Simulation summary

ordered CuIn0.5Ga0.5O2 (space group #164) by DFT (PBEsol) => lattice parameter a 3.138 Å, c 11.54 Å
sphalerite-type CdSe, (110) surface plane, d_slab = 6.6 Å by HSE06@PBE => theoretical direct gap Eg,dir 2.203 eV; vs experiment: bulk CdSe (sphalerite, F-43m): band gap = 1.7 eV (300 K, direct)